Computed values

formula	space group	case	functional	remark	result
wurtzite AlN	P63mc	C on N's site, charge +1, spin 1, about C1 symmetry, nucleus: Al with 3 N at 1.84 to 1.87 Å and 1 C at 2.04 Å, 2.04 Å from the atom with the most spin	HSE06 hybrid DFT	the isotropic part lacks core polarization	²⁷Al principal hyperfine constant A<sub>ii</sub> (smallest in magnitude) 3.80 MHz; intermediate-magnitude principal component of A(²⁷Al) -15.5 MHz; aluminum-27 A-tensor principal value with the largest magnitude -16.0 MHz
Li/Hf co-substituted wurtzite AlN with cation-site fractions of 4.17% Li and 8.33% Hf	-	stress-free, one quasi-random Al42Hf4Li2N48 cell, single domain	r²SCAN+rVV10	this method missed its lab check	d<sub>33</sub> 8.2 pm/V; d<sub>31</sub> -3.2 pm/V; d<sub>15</sub> -2.8 pm/V; d<sub>33,f</sub> with in-plane substrate clamping, along c 5.85 pm/V
diamond-structure Ge (Fd-3m) in which In replaces 0.463% of the atoms (N_In = 2.0×10²⁰ cm⁻³)	-	periodic array of neutral dopants, at the undoped r2SCAN lattice, no spin-orbit coupling, conduction band edge taken at L	r2SCAN meta-GGA	not checked against measurements	E<sub>V</sub>(doped) − E<sub>V</sub>(undoped) with the host cores aligned 0.044 eV; Bloch character retained by the valence band edge 96 %; In contribution to the valence band maximum 1.4 %; energy shift of the bottom of the conduction band on doping, with the cores of the host atoms lined up 0.021 eV; CBM spectral weight 99 %; In character at the bottom of the conduction band 0.3 %
an isolated pair of neutral Ne and Na atoms	-	lowest electronic state found, spin-unrestricted	scalar-relativistic ωB97M-V	unlike r2SCAN's	net number of unpaired spins at a separation of 0.1 Å 1; net number of unpaired spins at a separation of 0.45 Å 1; net number of unpaired spins at a separation of 0.5 Å 1
SiI<sub>3</sub>OC(CH<sub>3</sub>)(CHC(CH<sub>3</sub>)(O))_ad → acac_ad + SiI<sub>3</sub>_ad on RuSi(110) (CsCl prototype, Ru/Si termination)	-	acac: acetylacetonate	rev-vdW-DF2	this method missed its lab check; a lower, chelated state may have been missed; it probably has a faster way to split; only an estimate, as no saddle converged	activation energy (E<sub>a</sub>) relative to the adsorbed reactant state 0.60 eV
low-density amorphous InGaZnO<sub>4</sub> (5.53 g/cm³)	-	Ga atom (bonded to 5 O; 3.24 Å from the defect) at an O vacancy (charge 0; the missing O was bonded to 3 In and 1 Ga; nearest metals In at 1.5 Å, Ga at 1.8 Å, In at 2.6 Å, In at 2.7 Å and Ga at 3.2 Å)	LAK on r²SCAN geometries	such values missed their lab check; a learned potential made the glass; includes a lasting rearrangement of the glass	⁷¹Ga QCC (C_Q) 13.3 MHz
O interstitial in amorphous In-Ga-Zn-O (In:Ga:Zn = 1:1:2)	-	at a site where it rests at charge 0 as a peroxide ion, with O bonded to Ga at 1.97 Å, Ga at 2.05 Å, and O bonded to Ga at 1.92 Å, Zn at 1.95 Å	HSE06 (relaxed in HSE06)	a learned potential made the glass; not checked against measurements, and a related check on crystals missed; one site in one model; includes a lasting rearrangement of the glass	(0/1−) charge transition level below the CBM 0.36 eV; (1−/2−) charge transition level below the CBM 1.20 eV; (0/2−) charge transition level above the VBM 1.78 eV; acceptor ionization energy (0/1−) 2.19 eV; (1−/2−) charge transition level above the VBM 1.36 eV
organosilicate glass (SiCOH) with two methyl groups to three Si (modelled as Si27C18O45H54)	-	one N2 molecule, at one cell's lowest site, centred 2.66 Å from the nearest atom of the undisturbed glass, closest contact N to H 2.67 Å, at rest	r²SCAN+rVV10	the glass is a bond-switching model	net AIM charge on the molecule -0.02 e; intramolecular bond distance 1.112 Å; maximum atomic displacement of the glass 0.28 Å; glass strain energy 0.02 eV
Al-doped m-ZrO<sub>2</sub> (P21/c), 6.25 cat% Al, with 1.56% compensating O vacancies	-	clamped to the polar phase's (001) plane at -3% biaxial strain, in its own lowest orientation, one quasi-random Zr30Al2O63 cell	r²SCAN+rVV10	not checked against measurements	shortest lattice parameter of the pseudocubic cell 4.892 Å; intermediate pseudocubic lattice parameter 5.099 Å; longest edge of the pseudocubic cell 5.416 Å
NbN/Ga<sub>0.67</sub>Sc<sub>0.33</sub>N/NbN stack in short circuit ((0001)-oriented wurtzite film, N-terminated (111) electrodes)	-	8 cation planes thick, ordered alloy with zigzag chains of the rarer cation, rock-salt NbN strained to fit the film, abrupt single-domain model	PBEsol on r²SCAN+rVV10 geometries	the same calculation in r2SCAN+rVV10 missed its lab check; the electrode is strained by up to 6.2%; an electrode reconstructed; includes any change in the interface's bonding	change in electron barrier height on polarisation reversal (pointing away from the electrode minus towards it) 0.50 eV
alpha-trisilicon tetranitride	-	point defect Ag<sub>Si</sub>, on the 6c site with 4 N neighbours at a mean 1.74 Å	HSE06 hybrid DFT	-	most positive thermodynamically stable charge state 1 e; q<sub>min</sub> (lowest stable charge state) -3 e
In4 Pd1 Sr1	Cmcm	r2SCAN structure, axes a < c < b	r2SCAN meta-GGA	-	ρλ along the a axis at constant λ 12.9 ×10⁻¹⁶ Ω m²; ρ₀λ product along b (constant mean free path approximation) 22.0 ×10⁻¹⁶ Ω m²; ρ₀λ product along c (constant mean free path approximation) 18.6 ×10⁻¹⁶ Ω m²; resistivity × mean free path (constant MFP, based on direction-averaged conductivity) 17.0 ×10⁻¹⁶ Ω m²
Ca,Nb-codoped polar orthorhombic Hf<sub>0.5</sub>Zr<sub>0.5</sub>O<sub>2</sub> (Pca2₁) with 6.25% Ca and 12.5% Nb on the cation sites	-	stress-free, one quasi-random Hf13Zr13Nb4Ca2O64 cell, uniform polarization reversal through the tetragonal structure	DFT (PBEsol)	the same calculation in r2SCAN+rVV10 missed its lab check; the tetragonal structure is no minimum here, so the path may pass by others; real films switch at far lower fields	forward intrinsic coercive field (maximum-slope estimate from the switching path) 10.1 MV/cm; intrinsic coercive field from max. dE/dP along the path, backward switching 13.5 MV/cm
double hexagonal close-packed lanthanum metal	-	-	RPBE + Boltzmann transport with electron-phonon scattering	the same calculation in r2SCAN missed its lab check on Hall coefficients for a constant mean free path; the structure isn't fully relaxed; the lattice has imaginary phonons at 295 K in one or more functionals; the mean free path is too short for Boltzmann transport to be reliable	initial slope dρ_H/dB of the ordinary Hall resistivity for B ∥ a at 295 K (negative if electron-like) -1.06 ×10⁻¹⁰ m³/C; ordinary Hall coefficient R<sub>0</sub> in the low-field limit (T = 295 K, H ∥ c, negative for electrons) -2.96 ×10⁻¹⁰ m³/C; directional mean of the ordinary Hall coefficient for ω<sub>cτ</sub> ≪ 1 at 295 K (R<sub>H</sub> < 0 for electrons) -1.70 ×10⁻¹⁰ m³/C; Hall mobility μ<sub>H</sub> limited by electron-phonon scattering (T = 295 K, from orientationally averaged quantities) 1.5 cm² V⁻¹ s⁻¹
a-InGaZnO (In:Ga:Zn = 1:2:1)	-	O atom (bonded to 1 In, 1 Ga and 2 Zn at 1.82 to 2.30 Å), defect-free, quenched sample 2	r²SCAN with semicore states	such values missed their lab check; a learned potential made the glass	oxygen-17 quadrupolar coupling C_Q -3.45 MHz
the reaction cyclo[C(C)CHCHCHCH]* + O* → cyclo[C(C)CCHCHCH]* + OH* on Ir(211)	-	-	optB88-vdW//rev-vdW-DF2	not checked against measurements	ΔE of reaction with adsorbates at infinite separation 0.26 eV
gas-phase HCl activation by RuCl₂(CO)₂ through oxidative addition to yield RuHCl₃(CO)₂	-	-	CCSD(T)//ωB97X-D3(BJ)	the same calculation in ωB97M-V missed its lab check on transition metals' reaction enthalpies	enthalpy of reaction at 298 K 53.8 kJ/mol
a-HfO<sub>2</sub> (6.7 OH/nm²)	-	reaction Hf(NEtMe)4 → HfC12H32N4(H)* (in which the surface's O-H bond parts, with what it took from the surface in brackets; Hf(NEtMe)4 = tetrakis(ethylmethylamido)hafnium) at a full inhibitor layer of butylphosphonic acid (bound by BuPO3H2 + OH* → PC4H10O3* + H2O; 3.3 per nm²), 1.19 nm² cell, gas at 10 Pa	transition-state theory on rev-vdW-DF2//r²SCAN+rVV10	not checked against measurements; an unconfirmed saddle; one patch of a glass that a learned potential made; with estimated vibrations	common logarithm of the forward reaction rate coefficient (per second, from the adsorbed state) at 250 °C -6.8
gaseous Fe(CO)3(NH3)	-	name: amminetricarbonyliron	ωB97X-D3(BJ)	-	net atomic charge of iron in the Hirshfeld scheme 0.00 e; Hirshfeld charge per carbonyl ligand -0.10 e; Hirshfeld charge of the ammine ligand 0.29 e; Hirshfeld atomic spin population of iron 1.96; Hirshfeld spin population on each CO ligand -0.01; sum of Hirshfeld atomic spin populations over the NH3 ligand 0.06
the reaction AlCl2I* → AlClI* + Cl* on Al-terminated γ-TiAl(110)	-	-	r²SCAN+rVV10//rev-vdW-DF2	this method puts whole depositions too far uphill; the slab's lower magnetic state isn't used	ΔE of reaction with adsorbates at infinite separation 0.16 eV
interstitial H in amorphous Ga-Zn-O with an Ga/Zn atomic ratio of 1/5	-	150-atom sample no. 3, Fermi level at the conduction band minimum, against ½H2	DD-PBE0	a learned potential made the glass; the activation energy is too high, to judge by measurements	ΔE<sub>f</sub>(min) + ΔE<sub>m</sub>(long-range) for charge state +1 0.83 eV
gaseous MoH(CO)⁻	-	quintet, anion of: carbonylhydridomolybdenum	PBE0-D3(BJ)//ωB97X-D3(BJ)	a ground state's spin is unsure	spin-state splitting E<sub>triplet</sub> − E<sub>quintet</sub> (no ZPE) 0.21 eV
Al<sub>2</sub>O<sub>3</sub>-on-In<sub>0.5</sub>Ga<sub>0.5</sub>As heterostructure with (110) substrate orientation	-	As atom (bonded to 2 Ga at 2.49 Å and 2 In at 2.62 Å; 9.1 Å into the In0.5Ga0.5As from the interface) in a stack	HSE06 hybrid DFT	one small model of the interface; the alloy is an ordered stand-in	IAO partial charge on As in the ground state -0.17 e
SiO<sub>2</sub>/Si<sub>0.75</sub>Ge<sub>0.25</sub>(001) strained to Si	-	Si dangling bond (backed by two Si and one Ge, a centre of the Pb family) near the interface, 0.9 Å into the Si0.75Ge0.25 from interface 1, total charge 0, reaction: Si-H → H in one of that atom's back bonds	r2SCAN meta-GGA	one path at one site in one model; only H's modes are counted, with one too many at the saddle; the same calculation in HSE06 missed its lab check	zero-point energy of the transition state minus that of the reactant state, with hydrogen 0.000 eV; ΔZPE of the forward barrier for D 0.000 eV; ZPE(transition state) − ZPE(final state) for hydrogen -0.008 eV; zero-point energy correction to the reverse barrier for deuterium -0.006 eV; ΔZPE of reaction for H 0.008 eV; ΔZPE of reaction for D 0.006 eV